{"formula": "B2AsP", "sg": "Pna2_1", "xc": "HSE", "theoretical band gap [eV]": 1.82}
{"formula": "Ba2H3I", "sg": "P-3m1", "xc": "r2SCANh", "theoretical band gap [eV]": 3.28}
{"formula": "BiAgO2", "sg": "C2/c", "xc": "HSE", "theoretical band gap [eV]": 2.55}
{"formula": "H3Br4O2Cl", "sg": "P1", "xc": "optB86b-vdW", "theoretical band gap [eV]": 1.76}
{"formula": "tetragonal KBiTi2O6", "sg": "P4mm", "xc": "HSE", "theoretical band gap [eV]": 3.43, "measured": "K0.5Bi0.5TiO3 (alloy, P4mm): optical gap 3.01 eV (ceramic, direct, UV-visible)"}
{"formula": "Lu3GaO6", "sg": "R3", "xc": "HSE", "theoretical band gap [eV]": 5.66}
{"formula": "Tc2VO8", "sg": "C2/m", "xc": "HSE", "theoretical band gap [eV]": 0.78}
{"formula": "InGePN4", "sg": "I-4", "xc": "HSE", "theoretical band gap [eV]": 3.68}
{"formula": "(NS2)(AsF6)", "sg": "C2/m", "xc": "HSE", "theoretical band gap [eV]": 3.36}
{"formula": "TlAg4CuSe3", "sg": "Aem2", "xc": "HSE", "theoretical band gap [eV]": 0.50}
{"formula": "rubidium sulfide (Rb2S)", "sg": "P-62m", "xc": "r2SCAN+rVV10", "theoretical band gap [eV]": 2.33}
{"formula": "Cu3Ca2Li2As3", "sg": "P6_3/mmc", "xc": "HSE", "theoretical band gap [eV]": 0.12}
{"formula": "Eu2Ca2Sb2O", "sg": "I4/mmm", "xc": "GGA-PBE", "theoretical band gap [eV]": 0.00}
{"formula": "CuLiO2", "sg": "C2/m", "xc": "an optimally tuned hybrid with spin-orbit coupling", "theoretical band gap [eV]": 2.42}
{"formula": "NH4Sn2I5", "sg": "P31m", "xc": "r²SCAN", "theoretical band gap [eV]": 1.50}
{"formula": "InCs3Cl6", "sg": "Fm-3m", "xc": "r²SCAN", "theoretical band gap [eV]": 4.56}